rev-vdW-DF2 gives MoW₃O₈F₈ (Imm2, orthorhombic) a ΔH_mix relative to WO₂F₂ (Cmcm) and MoO₂F₂ (Cmcm) of 3.327 meV/atom.